Calculated properties

crystal, symmetry, system, functional, remark, result, observed
CsMgBr3, "P63/mmc, no. 194", "(10-10)-oriented surface, 19.6 Å film", r2SCAN, -, ionization potential 6.05 eV, -
Ga5As3Se3, "Pmm2, no. 25", "tin-on-gallium substitution (Sn(Ga)) (next to 3 As and 1 Se), 1 in 30", SevenNet-0 (machine-learned potential), -, substitution energy E_sub 0.77 eV, -
AuSn2Sb, "R-3m, no. 166", "(10-10)-oriented surface, 6.1 Å film", PBEsol, -, density of states within about 0.2 eV of the Fermi energy 0.396 states/eV per atom, -
BeSe, P4/nmm, "neutral H interstitial, 64-atom cell, Se-rich", r2SCAN+rVV10, doubtful: it includes the strain energy of another functional's geometry, formation energy 2.36 eV, -
La3Si2C2, "I4/mmm, no. 139", "(100)-oriented surface, 7.6 Å film", PBEsol, -, surface energy per unit area 1.26 J m⁻², -
MgCdSi2P4, "I-4, no. 82", "gallium-on-cadmium substitution (Ga(Cd)), 1 in 4", r2SCAN, -, substitution energy E_sub 0.73 eV, -
In3GaSb2As2, "Amm2, no. 38", -, PBEsol, -, V/N 31.5 Å³ per atom, -
MoP, "P3m1, no. 156", "lutetium-on-molybdenum substitution (Lu(Mo)), 1 in 18", r2SCAN, -, density of states within about 0.4 eV of the Fermi energy 0.402 states/eV per atom, -
CrGaB2O6, "R-3, no. 148", "nitrogen-on-oxygen substitution (N(O)), 1 in 24", LAK, doubtful, total magnetization of the cell 11 μ_B; maximum site-projected spin moment 2.873 μ_B, -
La2Se2HF, "P-6m2, no. 187", "neutral vacant lanthanum site (Va(La)) (next to 3 F), 24-atom cell", TASK, "doubtful: the moment doesn't fit the electron count, so bands are partly filled on this k-mesh", total magnetization of the cell 0.550 μ_B; maximum site-projected spin moment 0.049 μ_B, -
V5Ru2Fe, "I4/mmm, no. 139", "(100)-oriented surface, 8.3 Å film", HISS, -, work function 4.86 eV, -
LaPt3Al2, "P6/mmm, no. 191", "lead-on-aluminum substitution (Pb(Al)), 1 in 12", HSE06, -, density of states within about 0.4 eV of the Fermi energy 0.303 states/eV per atom, -
NiTi martensite, -, "(001)-oriented surface, 13.9 Å film", HSE06, -, calculated energy band gap 0.00 eV, "bulk NiTi (martensite, P21/m): band gap 0 eV (metallic, no gap)"
TiAgZnIn, "P4mm, no. 99", "cadmium-on-indium substitution (Cd(In)), 1 in 8", PBEsol, -, substitution energy E_sub 0.07 eV, -
RhPt2Ga2, "P-3m1, no. 164", "(11-20)-oriented surface, 8.2 Å film", PBEsol, -, work function 4.93 eV, -
CaInB2O6, "R-3, no. 148", "gallium-on-indium substitution (Ga(In)), 1 in 4", r2SCAN, -, unit-cell parameter a 4.875 angstrom; c lattice constant 16.43 angstrom; average distance from the dopant site to its 6 nearest neighbors 2.004 angstrom; ΔV_atom/V_atom -2.287 %, -